First-principles data

Task: estimate the transition-state theory on optB88-vdW//r2SCAN+rVV10 result for the reaction O-H* + Hf(NMe2)4 → O-Hf(NMe2)3* + HNMe2 (Hf(NMe2)4 = tetrakis(dimethylamido)hafnium) at a full inhibitor layer of 1,2-ethanedithiol (bound by ethanedithiol + OH* → C2H5S2* + H2O; 3.3 per nm²) on amorphous HfO2 with 6.7×10¹⁴ OH/cm² (supercell area 1.19 nm², p_gas = 10 Pa) (remark: not checked against measurements; a surface atom is drawn up, over an unknown barrier; from a constrained structure, not a true saddle; one patch of a glass that a learned potential made; with estimated vibrations).
Answer: log10 of the net rate per site in s⁻¹ at 150 °C, ignoring competing reactions -13.5, log10 of the net rate per site in s⁻¹ at 250 °C, ignoring competing reactions -12.0 and log10 of the net rate per site in s⁻¹ at 350 °C, ignoring competing reactions -10.9

Task: estimate the transition-state theory on HSE06-D3(BJ)//r2SCAN+rVV10 result for the reaction HfCl4 → HfCl3* + Cl* at a full inhibitor layer of aniline (bound by aniline + OH* → C6H6N* + H2O; 4.9 per nm²), less one molecule per cell, on hydroxylated w-ZnO(0001) with 5.6 bridging OH nm⁻² (supercell area 1.44 nm², p_gas = 10 Pa) (remark: not checked against measurements; a product has no bond to the surface, and might desorb; a surface atom is drawn up, over an unknown barrier; from a constrained structure, not a true saddle; other bonds change too; the polar slab has an unscreened field; the top may be a constrained point on the way into the layer; with estimated vibrations).
Answer: log10 of the net rate per site in s⁻¹ at 150 °C, ignoring competing reactions -5.5, log10 of the net rate per site in s⁻¹ at 250 °C, ignoring competing reactions -4.7 and log10 of the net rate per site in s⁻¹ at 350 °C, ignoring competing reactions -4.1

Q: What does transition-state theory on r2SCAN+rVV10 give for the reaction MoOCl3* + H2 → MoHCl3(OH)* on AlN(0001) surface (3/4 ML NH2 + 1/4 ML NH3 atop Al) bearing N-MoOCl3* formed from N-H* and MoOCl4 with release of HCl (supercell area 1.00 nm², p_gas = 10 Pa) (remark: not checked against measurements; the polar slab has an unscreened field; the precursor's own reaction is doubtful; the product can fall back, so it assumes a further step that takes 1 s; with estimated vibrations)?
A: The log10 of the net rate per site in s⁻¹ at 150 °C, ignoring competing reactions is -19.3, the log10 of the net rate per site in s⁻¹ at 250 °C, ignoring competing reactions is -16.3, the log10 of the net rate per site in s⁻¹ at 350 °C, ignoring competing reactions is -15.5 and the log10 of the net rate per site in s⁻¹ at 450 °C, ignoring competing reactions is -14.9.

Task: estimate the transition-state theory on r2SCAN+rVV10 result for methoxo(methyl)bis(methylcyclopentadienyl)hafnium adsorbed on Ru(0001) surface with a full monolayer of hydrogen adsorbed at fcc sites (supercell area 1.01 nm², p_gas = 10 Pa) (remark: not checked against measurements; another reaction may be faster; crowded by its periodic images).
Answer: lg θ_eq for molecular adsorption at 250 °C, with no reactions considered -6.7

Q: What does optB88-vdW//r2SCAN+rVV10 give for the reaction O-H* + Hf(MeCp)2Me(OMe) → O-Hf(MeCp)2(OMe)* + CH4 (Hf(MeCp)2Me(OMe) = methoxo(methyl)bis(methylcyclopentadienyl)hafnium) on TiN(111), with a full layer of O in the places of the next N, and H on one O in three (1.62 nm² cell) (remark: r2SCAN+rVV10 missed its lab check on barriers; a lower path may exist)?
A: The E_a from the adsorbed state is 0.99 eV and the E_TS − E(separated reactants) is -0.41 eV.

Task: estimate the r2SCAN+rVV10 result for the reaction MoOF3* + H2 → MoHOF2* + HF on hydroxylated monoclinic ZrO2(-111), with 4.5 bridging OH per nm², carrying the product of O-H* + MoOF4 → O-MoOF3* + HF (1.33 nm² cell).
Answer: Mo-H distance of the bond formed in the reaction, in the product geometry 1.76 angstrom

Q: What does transition-state theory on r2SCAN+rVV10 give for MoCl5 adsorbed on a full inhibitor layer of (dimethylamino)trimethylsilane (bound by SiMe3(NMe2) + H* → SiC3H9* + C2H7N; 3.3 per nm²), less one molecule per cell, on Si0.5Ge0.5(100) whose mixed Si-Ge dimers bear OH on Si and H on Ge, on alternating sides of the row (supercell area 1.22 nm², p_gas = 10 Pa) (remark: not checked against measurements; an electron may have moved between the precursor and the surface; one random arrangement of the alloy; with estimated vibrations)?
A: The lg θ_eq for molecular adsorption at 400 °C, with no reactions considered is -5.0.

Q: What does r2SCAN+rVV10 give for HfCl4 adsorbed on a full inhibitor layer of aniline (bound by aniline → C6H6N* + ½ H2; 3.9 per nm²) on molybdenum (110) surface with an ordered (2×1) oxygen adlayer in three-fold hollows at half-monolayer coverage (cell footprint 1.82 nm²)?
A: The nearest-neighbor distance from the molecule's Hf to inhibitor C is 2.79 angstrom, the vertical distance of the precursor's Hf above the undisturbed layer's highest heavy atom is 1.7 angstrom and the net Bader charge on the adsorbed molecule is -0.07 e.